Simulation summary

Q: What does SOGGA give for Al<sub>3</sub>Hg<sub>3</sub>S<sub>3</sub>IBr<sub>2</sub> (P31m, #157)?
A: The bulk modulus is 17 GPa.

Task: estimate the TASK result for SnCd<sub>2</sub>SiSb<sub>4</sub> (I-4, #82).
Answer: hole mass (harmonic mean over directions) 0.092 m_e

Q: What does DFT-HSE06 give for GaAuNi<sub>2</sub> (P4/mmm, #123)?
A: The lowest optical phonon at the zone centre (negative if imaginary) is 93.11 cm⁻¹.

Task: estimate the DFT-PBEsol result for BaAsO<sub>3</sub> (Fm-3m, #225).
Answer: highest zone-centre vibration of the computed cell 556.1 cm⁻¹

Q: What does DFT-r2SCAN give for In<sub>3</sub>SbSe<sub>2</sub> (I4/mmm, #139) (+1.6% uniaxial strain along [110]) (remark: without LO-TO splitting)?
A: The top optical phonon is 156 cm-1.

Q: What does PET-OMat-S (machine-learned potential) give for ZnCd<sub>3</sub>S<sub>4</sub> (P-43m, #215) (at 3 GPa)?
A: The mean lattice thermal conductivity at 300 K is 9.844 W/(m K) and the mean lattice thermal conductivity at 300 K with a single isotope of each element is 10.38 W/(m K).

Q: What does DFT-r2SCAN give for RhCoAs<sub>2</sub> (Pmn2<sub>1</sub>, #31)?
A: The density is 8.936 g/cm³, the mean distance to the nearest neighbour is 2.373 Å, the lattice constant a is 3.536 Å, the lattice constant b is 5.490 Å, the lattice constant c is 5.966 Å and the mean distance from Rh to its 10 nearest neighbours is 2.641 Å.

Task: estimate the DFT-HSE06 result for ScSr<sub>2</sub> (I4/mmm, #139).
Answer: mean Fermi velocity 2.142 10⁵ m/s